the aqueous cleavage of the Ge-O bond of Ge(OH)F2-OSiH3 (a cluster model of SiGe's oxide) by HCl, 3 further explicit waters, etchant at 1 mol/L, its parts already together, an alternative to the lowest path found, associative path
functional: PBE0-D3(BJ)/SMD//B3LYP-D4
remark: this method missed its lab check
free energy of activation ΔG_act (25 °C, max. rise from reactants or any prior minimum): 42.6 kJ/mol

the aqueous cleavage of the Zr-O bond of ZrF3-OSi(OH)3 (a cluster model of a silicate of Zr) by H3PO4, 3 further explicit waters, etchant at 1 mol/L, a path on which the metal first binds the new group
functional: ωB97M-V/C-PCM//B3LYP-D4
remark: this method missed its lab check; the metal has fewer neighbors than in many solids, so may react far more easily than its film; the metal may hold too few waters; ωB97M-V's barriers on metals are below measured ones; forms with a further bridge, which can be much lower, were left out
free energy of activation ΔG_act (25 °C, max. rise from reactants or any prior minimum): 34.3 kJ/mol
log10 of the Eyring rate constant per bond (s⁻¹) at 25 °C and 1 M etchant: 6.8

Si–Si bond cleavage by water in the Si cluster model SiF3-Si(OH)3 in the aqueous phase, 3 further explicit waters, in pure water, associative path
functional: PBE0-D3(BJ)/SMD//B3LYP-D4
remark: this method missed its lab check
free energy of activation ΔG_act (25 °C, max. rise from reactants or any prior minimum): 93.2 kJ/mol
log10(k_Eyring/s⁻¹) per bond at 25 °C in pure water: -3.5

Si-C bond cleavage of the SiF3-CH2OH cluster by the OH⁻ anion in aqueous solution (pristine or plasma-exposed low-k film model), 3 further explicit waters, etchant at 1 mol/L, an alternative to the lowest path found, associative path
functional: PBE0-D3(BJ)/SMD//B3LYP-D4
remark: this method missed its lab check
free energy of activation ΔG_act (25 °C, max. rise from reactants or any prior minimum): 137.6 kJ/mol